Computed values

Zr₁₀NiSnSb₄ (space group C2, no. 5), neutral vacant zirconium site (15-fold site), 32-atom supercell, elemental reference states by DFT (r2SCAN) → E_f 2.3 eV
PtZn₇ (space group Fm3̄m, no. 225), neutral carbon interstitial, supercell of 32 atoms, under zinc-rich conditions by DFT (r2SCAN) → E_f 2.9 eV
ZrCuGa (space group F4̄3m, no. 216), neutral vacant copper site, 48-atom supercell, elemental reference states by DFT (r2SCAN) → E_f 1.4 eV
Ca₂Mg₃Zn (space group R3̄m, no. 166), neutral antisite zinc on the magnesium sublattice, 24-atom supercell, elemental reference states by r2SCAN+D3(BJ) → E_f -0.1 eV
Hf₄Zr₃C₇ (space group R3m, no. 160), neutral vacant carbon site (site 5 of 7), 42-atom supercell, elemental reference states by DFT (r2SCAN) → E_f 1.3 eV
Li₂IrSi₃ (space group P6₃/mmc, no. 194), neutral nitrogen interstitial, 36-atom supercell, elemental reference states by PET-OMAD-S (machine-learned potential) → E_f 0.1 eV
InAl₃As₂Sb₂ (space group P4̄m2, no. 115), neutral antisite arsenic on the aluminum sublattice (next to 2 As and 2 Sb), 32-atom supercell, elemental reference states by hybrid DFT (HSE06) (remark: doubtful: it includes the strain energy of another functional's geometry) → E_f 2.1 eV
FeNiSnO4 (space group Imma), neutral Fe vacancy, 28-atom cell, from the pure elements by optPBE-vdW (remark: doubtful: it includes the strain energy of another functional's geometry) → E_f 0.5 eV
Ni₂InSn (space group Pmm2, no. 25), neutral antisite nickel on the tin sublattice (site 2 of 3), 24-atom supercell, elemental reference states by DFT (PBEsol) → E_f 2.3 eV
CsCuSe4 (space group P212121), neutral Cs vacancy, 48-atom cell, from the pure elements by MACE-MPA-0 (machine-learned potential) → E_f 2.6 eV
TaRu₃B (space group Pm3̄m, no. 221), neutral antisite ruthenium on the boron sublattice, 40-atom supercell, elemental reference states by hybrid DFT (HSE06) (remark: doubtful: it includes the strain energy of another functional's geometry) → E_f 7.5 eV
SrCu₂GeS₄ (space group P3₂21, no. 154), neutral vacant sulfur site (site 2 of 2), 24-atom supercell, elemental reference states by DFT (PBEsol) → E_f 2.1 eV
SnGe₁₅ (space group Amm2, no. 38), neutral vacant germanium site (site 9 of 11), supercell of 32 atoms, under tin-rich conditions by DFT-LDA (remark: doubtful: it includes the strain energy of another functional's geometry) → E_f 2.6 eV
YAlO₂S (space group P4mm, no. 99), neutral vacant oxygen site, 40-atom supercell, elemental reference states by r2SCAN+D3(BJ)-ATM → E_f 6.7 eV
La₄As₂SbBi (space group P2/m, no. 10), neutral vacant lanthanum site (next to 3 As, 1 Bi and 2 Sb), 32-atom supercell, elemental reference states by hybrid DFT (HSE06) (remark: doubtful: it includes the strain energy of another functional's geometry) → E_f 5.8 eV
Ti4CuAl5 (space group P3m1), neutral Al vacancy (site 5 of 5), 40-atom cell, from the pure elements by DFT (PBEsol) → E_f 2.6 eV
Sc3Pt2Sn3 (space group P31m), neutral Sc-on-Sn antisite, 24-atom cell, from the pure elements by hybrid DFT (HSE06) (remark: doubtful: it includes the strain energy of another functional's geometry) → E_f -0.3 eV
Mn₂FePt₂Ni₇ (space group Cmmm, no. 65), neutral antisite nickel on the manganese sublattice, 24-atom supercell, elemental reference states by PET-OMat-S (machine-learned potential) → E_f 0.8 eV
Hf₃S₄Te₂ (space group P3̄m1, no. 164), neutral vacant sulfur site (site 2 of 2), 36-atom supercell, elemental reference states by rVV10 → E_f 4.5 eV
Hf3TiSSe7 (space group P3m1), neutral Li interstitial, 36-atom cell, from the pure elements by rVV10 → E_f -1.5 eV
WRu5Si4 (space group P4/mmm), neutral Si-on-Ru antisite (14-fold site), 40-atom cell, from the pure elements by DFT (r2SCAN) → E_f 4.1 eV
BaCu2GaSe4 (space group I-42m), neutral Ga-on-Se antisite, 32-atom cell, from the pure elements by DFT (r2SCAN) → E_f 1.8 eV
Ti₂AgCuAl₂ (space group Amm2, no. 38), neutral vacant silver site (12-fold site), 36-atom supercell, elemental reference states by DFT (PBEsol) → E_f 1.2 eV
TiRhAs (space group P31m, no. 157), neutral vacant rhodium site, 27-atom supercell, elemental reference states by rev-vdW-DF2 (remark: doubtful: it includes the strain energy of another functional's geometry) → E_f 0.8 eV
CaSb3 (space group C2/m), neutral O interstitial, 32-atom cell, Sb-rich by MACE-MPA-0 (machine-learned potential) → E_f -2.6 eV
Ni₅Cu₂Ga (space group I4/mmm, no. 139), neutral vacant nickel site (next to 4 Ga and 8 Ni), 32-atom supercell, elemental reference states by DFT (PBEsol) → E_f 1.3 eV
Ba₃Zr₂TaO₉ (space group P3̄m1, no. 164), neutral antisite zirconium on the barium sublattice (site 2 of 2), 30-atom supercell, elemental reference states by DFT (r2SCAN) → E_f 4.0 eV
Ag₃SbF₁₂ (space group P1̄, no. 2), neutral vacant fluorine site (site 2 of 6), 32-atom supercell, elemental reference states by DFT-LDA (remark: doubtful: it includes the strain energy of another functional's geometry) → E_f 2.2 eV
Cu₄In₃GaO₈ (space group P2/m, no. 10), neutral indium self-interstitial, 32-atom supercell, elemental reference states by r2SCAN+D4 → E_f 3.0 eV
In₈P₅Sb₃ (space group Pm, no. 6), neutral antisite phosphorus on the antimony sublattice (site 2 of 3), 32-atom supercell, elemental reference states by SevenNet-l3i5 (machine-learned potential) → E_f -0.3 eV
Mo₄SSe₃Te₄ (space group P1, no. 1), neutral antisite sulfur on the molybdenum sublattice (next to 2 S, 2 Se and 2 Te), 24-atom supercell, elemental reference states by vdW-DF3-opt1 (remark: doubtful: it includes the strain energy of another functional's geometry) → E_f 3.7 eV
Hf₄TaSe₁₀ (space group P3̄m1, no. 164), neutral fluorine interstitial, 45-atom supercell, elemental reference states by rVV10 → E_f -1.9 eV